monoclinic HfO2 (space group P21/c), Li on Hf's site, net spin 1 μB at charge -2 and 0 μB at charge -3 / r2SCAN + one-dimensional multiphonon theory with HSE06 coupling (remark: one charge is never the lowest (negative U); the host also self-traps holes; from an extrapolated curve; near or past the s-wave limit, so it only shows fast capture; such values missed their lab check badly, and real capture can be far faster) / direct multiphonon-emission cross section for valence-band hole capture at 300 K, q = -3 3.2e-12 cm²